- Lu3ScAg4 (Im-3m): vdW-DF2 DOS at E$_F$ 0.642 states/eV per atom
- trigonal MoRhCo$_2$ (P3m1): DFT (PBEsol) lattice constant a 2.652 Å, lattice constant c 8.227 Å, mass per unit volume 10.49 g cm⁻³, average nearest-neighbor distance 2.501 Å